Simulation summary

Calculations on GaCrF4 (C2/c) with r2SCAN+U yield a stiffness matrix element C46 of -6.2 GPa.
Calculations on monoclinic Ba2Ag2Sn (No. 15) with r2SCAN yield an average Bader volume of Ba of 29.1 Å3, an average Bader volume of Ag of 28.3 Å3 and an average Bader volume of Sn of 39.9 Å3.
With r2SCAN+rVV10, we obtain for orthorhombic Cs5TcO4F2 (No. 38) a formation energy from the elements of -2.13 eV/atom.
With r2SCAN+rVV10, we obtain for C6H6IN (P32) a closest H–N contact distance of 1.01 Å, a closest C–H contact distance of 1.08 Å, a nearest-neighbour spacing d(C–C) of 1.38 Å, a closest C–N contact distance of 1.38 Å and a closest C–I contact distance of 2.11 Å.
Calculations on Ti2Pd2In (P4/mbm) with r2SCAN yield a Ti-site Vzz of 3.17 ×10²¹ V/m², a quadrupole asymmetry parameter for titanium of 0.49, a size of the Ti NMR quadrupolar coupling CQ of 18.9 MHz, a highest ν_NQR(Ti) of 3.95 MHz, a Pd-site Vzz of 5.88 ×10²¹ V/m² and a quadrupole asymmetry parameter for palladium of 0.79.
With r2SCAN, we obtain for monoclinic Zn2Ga6Sn (No. 12) a real part of the relative permittivity at 633 nm of -39 and an absorptive part ε2 of the complex permittivity for 633 nm light of 33.
Calculations on orthorhombic Rb2Ag2ZrSe4 (No. 21) with r2SCAN+rVV10 yield an electron effective mass along b of 0.37 mₑ, an electron mass parallel to the a-axis of 0.39 mₑ and a conduction-band effective mass along c of 0.54 mₑ.
With r2SCAN+rVV10, we obtain for trigonal RbErCdBr6 (No. 163) an energy separation between the two highest valence bands of 0.00 eV.